{"compound": "Si vacancy near the interface of SiO2 on the (1-100) face of 4H-SiC", "system": "at a depth of 3.8 Å in the 4H-SiC from interface 2, site bound to 4 C", "method": "HISS", "remark": "one site in one model; the same calculation in HSE06 missed its lab check", "E_t − E_v (-2/-3), 4H-SiC [eV]": 3.28}